{"formula": "diamond-cubic Ge", "sg": "Fd-3m", "case": "In on Ge's site next to interstitial H, at the measured lattice, charge 0", "xc": "DFT-r2SCAN", "remark": "such values missed their lab check; one k-point can split like atoms by about 0.3 eV", "initial-state Ge 2p core-level binding energy shift relative to the pristine crystal for an atom 2.4 Å from the defect center [eV]": 0.02, "initial-state Ge 2p core-level binding energy shift relative to the pristine crystal for an atom 2.7 Å from the defect center [eV]": -0.39, "Ge 2p ΔBE (initial state, defective minus perfect crystal, 2-atom average at 2.9 Å from the defect center) [eV]": -0.39, "Ge 2p ΔBE (initial state, defective minus perfect crystal, 2-atom average at 3.7 Å from the defect center) [eV]": 0.03, "initial-state Ge 2p core-level binding energy shift relative to the pristine crystal for an atom 3.8 Å from the defect center [eV]": 0.11, "Ge 2p ΔBE (initial state, defective minus perfect crystal, 2-atom average at 3.9 Å from the defect center) [eV]": -0.02}